Simulation summary

Task: estimate the MACE-MPA-0 (machine-learned potential) result for hexagonal Mg₄IrAgGe₂ in P6̄m2 (remark: without LO-TO splitting).
Answer: top zone-centre optical mode 319 cm^-1